DFT results

Formula  Method  Remark  Thermochemical threshold energy at 0 K [eV]
gas-phase dissociative ionization e⁻ + ZrF4(OMe2) → ZrF3(OMe2)⁺ + F + 2 e⁻  PBE0-D3(BJ)//ωB97X-D3(BJ)  not checked against measurements  12.34
gas-phase dissociative ionization e⁻ + Zr(NEtMe) → Zr⁺ + NEtMe + 2 e⁻  ωB97M-V//ωB97X-D3(BJ)  not checked against measurements; a ground state's spin is unsure; an atom's spin-orbit lowering may be too small  9.94
gas-phase ion-pair formation e⁻ + GeMe2Br2 → GeMe2Br⁺ + Br⁻ + e⁻  PBE0-D3(BJ)//ωB97X-D3(BJ)  not checked against measurements  7.21
gas-phase dissociative ionization e⁻ + SiMe(SiH3) → Si(SiH3)⁺ + CH3 + 2 e⁻  B2GP-PLYP-D3(BJ)//ωB97X-D3(BJ)  not checked against measurements  10.57
electron-induced loss of a singly charged oxygen cation from gas-phase SeOCl leaving neutral SeCl and 2 free electrons  r2SCAN-D4//ωB97X-D3(BJ)  not checked against measurements  17.90
dissociative attachment process e + PdCl2 → Cl + PdCl⁻ in the gas phase  r2SCAN-D4//ωB97X-D3(BJ)  not checked against measurements  0.74
the gas-phase ion-pair formation e⁻ + HfCl2(OH) → HfCl2⁺ + OH⁻ + e⁻  CCSD(T)//ωB97X-D3(BJ)  not checked against measurements  11.49
gas-phase dissociative electron attachment e⁻ + BH2(OMe) → BH(OMe) + H⁻  ωB97M-V//ωB97X-D3(BJ)  not checked against measurements  3.71
gas-phase dissociative ionization e⁻ + SbH2Et → SbHEt + H⁺ + 2 e⁻  r2SCAN-D4//ωB97X-D3(BJ)  not checked against measurements  16.35
dissociative attachment process e + TiCl3I → I + TiCl3⁻ in the gas phase  PBE0-D3(BJ)//ωB97X-D3(BJ)  not checked against measurements  0.34
the gas-phase ion-pair formation e⁻ + SnMe3(NHtBu) → SnMe3⁻ + NHtBu⁺ (rearranged) + e⁻  ωB97M-V//ωB97X-D3(BJ)  not checked against measurements  6.43
electron-induced loss of a singly charged chlorine cation from gas-phase RhCl4 leaving neutral RhCl3 and 2 free electrons  CCSD(T)//ωB97X-D3(BJ)  not checked against measurements; a ground state's spin is unsure  14.81
dissociative attachment process e + SnHI → I + SnH⁻ in the gas phase  r2SCAN-D4//ωB97X-D3(BJ)  not checked against measurements  1.42
dissociative attachment process e + WH2F → F⁻ + WH2 in the gas phase  PBE0-D3(BJ)//ωB97X-D3(BJ)  not checked against measurements  2.45
the gas-phase dissociative ionization e⁻ + HfF4(OMe2) → HfF3(OMe2) + F⁺ + 2 e⁻  PBE0-D3(BJ)//ωB97X-D3(BJ)  not checked against measurements  24.28
the gas-phase dissociative electron attachment e⁻ + AlH2(OiPr) → AlH2⁻ + OiPr  B2GP-PLYP-D3(BJ)//ωB97X-D3(BJ)  not checked against measurements  4.12